DFT results

[PBEsol] NbWS4, sheet: density of states within about 0.4 eV of the Fermi level = 0.435 states/eV per atom
[PBEsol] InGaSe2, two-dimensional crystal (remark: doubtful): electron affinity = 4.40 eV
[MACE-MPA-0 (machine-learned potential)] Cs2AgYBr6 in Fm-3m, neutral Cs interstitial, 30-atom cell, from the pure elements: formation energy = 0.40 eV
[HSE06@PBE] SnGeBi4Te8 in Cm, two-dimensional crystal, 1 layer (remark: doubtful): electron affinity = 4.69 eV
[GLLB-SC] Ge2TeS, two-dimensional crystal: calculated band gap = 1.82 eV
[LDA] GaAlN2(100) slab in Pmn21, 6.3 Å film: ionization potential = 6.16 eV
[MS2] TaPt3 in Pmmn: density of states within about 0.4 eV of the Fermi level = 0.541 states/eV per atom
[PET-OMat-S (machine-learned potential)] NaZnSb in P4/nmm, (100) surface, 11.0 Å film: surface energy = 0.31 J/m2
[RPBE] MgSnAs2 in R3m, (11-20) surface, 8.7 Å film: calculated smallest direct gap = 0.551 eV
[PBEsol] Ti2TaCo3 in Cm, Nb substituting for Ta (11-fold site), 25% Nb: density of states within about 0.4 eV of the Fermi level = 1.009 states/eV per atom
[LDA] antifluorite Li2O(111) slab, 10.6 Å film: ionization potential = 4.42 eV
[PBE] CdZn3Se2Te2 in Cmm2: hole mass (harmonic mean over directions) = 0.170 m_e, shear modulus (Hill average) = 20.82 GPa, Young's modulus (Hill average) = 54.29 GPa
[LDA (VWN)] LiPt2 in Fd-3m (remark: doubtful): density of states within about 0.4 eV of the Fermi level = 0.397 states/eV per atom
[RPBE] CoRh2Ir in Pmm2 (remark: doubtful: it includes the strain energy of another functional's geometry): energy of mixing from Co3Ir and Rh3Ir in the Pmm2 structure = -6.917 meV/atom
[PW91] Sn2GeSeTe2 in P21/m, (010) surface, 4.3 Å film (remark: doubtful: it includes the strain energy of another functional's geometry): surface energy = 0.21 J/m2
[PBEsol] CdZnPF in P-6m2, (11-20) surface, 4.0 Å film: electron affinity = 3.80 eV
[r2SCAN] GaAlO3 in R32, Zn substitutional on Al, 25% Zn: lattice constant a = 4.918 Å, lattice constant c = 13.36 Å, mean distance from the doped site to its 6 nearest neighbours = 2.055 Å, change in volume per atom = 2.568 %
[PBE+D2] MoGeSi(110) slab in I4mm, 4.6 Å film: density of states within about 0.2 eV of the Fermi level = 0.730 states/eV per atom
[RPBE] Ta2Nb4C3N3 in P3m1: density of states within about 0.4 eV of the Fermi level = 0.388 states/eV per atom
[PBEsol+D3(BJ)] Rb2Tl2BrCl5 in I4mm: formation energy = -1.49 eV/atom
[r2SCAN] CsCl-type TiCo(110) slab, 8.4 Å film (remark: doubtful): density of states within about 0.2 eV of the Fermi level = 0.571 states/eV per atom, spin polarisation near the Fermi level = 23.63 %, largest spin moment on one atom = 1.316 μB
[PBEsol] cubic perovskite CsCaF3 in Pm-3m, Sr substituting for Ca, 1 in 7: calculated widest gap near the Fermi level = 6.923 eV, calculated gap between filled and empty levels = 6.923 eV
[PW91] SrCaScRuO6 in R3 (remark: doubtful: the gap is so narrow that the bands may be crossed or inverted): calculated band gap = 0.12 eV
[PBEsol] Cd2ZnS2Se(100) slab in Imm2, 8.1 Å film: calculated smallest direct gap = 1.721 eV